Computed values

According to HSE06, neutral Mg on the Ru site in hexagonal Mg2RuSn (space group P6_3/mmc) (32-atom supercell, elemental reference states) (remark: doubtful: it includes the strain energy of another functional's geometry) has a formation enthalpy of 0.75 eV.
According to r2SCAN, a Fe-on-Mo substitution (next to 1 Mo, 3 Ta and 4 W) in trigonal Ta2W3Mo4 (space group P-3m1) (1 out of 16) (remark: doubtful) has an energy of substitution of 1.10 eV.
At the MACE-MPA-0 (machine-learned potential) level, a Co-on-Pd substitution in B2 MnPd (1 out of 16) shows an energy of substitution of 0.86 eV.
At the PBEsol level, a Pb-on-Ag substitution in triclinic AgTl2AsSe4 (space group P1) (1 out of 4) shows an energy of substitution of 0.06 eV.